Computed values

Ge2SeS in P2_1/m was studied in r2SCAN+D4, where its formation energy from the elements equals -0.25 eV atom⁻¹. Ga10NiNd3 in Pmmm was studied in DFT (r2SCAN), where its formation energy from the elements equals -0.64 eV atom⁻¹. When Zn3Ag (P63/mmc) is measured, the formation enthalpy is -21.8 kJ/mol (298 K). Zn3Ag in P-6m2 was studied in DFT (r2SCAN), where its formation energy from the elements equals -0.02 eV atom⁻¹. Within DFT (r2SCAN), Hf4Ru7As6 in Amm2 is found to have a formation energy from the elements of -0.65 eV atom⁻¹. NbZrN2 in P6_3/mmc was studied in DFT (r2SCAN), where its formation energy from the elements equals -1.53 eV atom⁻¹. Within DFT (r2SCAN), Nd3In2Al3O12 in Ia-3d is found to have a formation energy from the elements of -3.14 eV atom⁻¹. BiSbTe4 in Cm was studied in r2SCAN+rVV10, where its formation energy from the elements equals -0.13 eV atom⁻¹. Tc2CaGe2 in Imma was studied in DFT (r2SCAN), where its formation energy from the elements equals -0.38 eV atom⁻¹. Within DFT (r2SCAN), TaNbO5 in Cc is found to have a formation energy from the elements of -2.99 eV atom⁻¹. Within DFT (r2SCAN), TaSbO5 in Cc is found to have a formation energy from the elements of -2.27 eV atom⁻¹. BiZn(OH)Te2·5H2O in Cm was studied in optB86b-vdW, where its formation energy from the elements equals -0.90 eV atom⁻¹. In6Se7 in P2_1/m was studied in r2SCAN+rVV10, where its formation energy from the elements equals -0.65 eV atom⁻¹.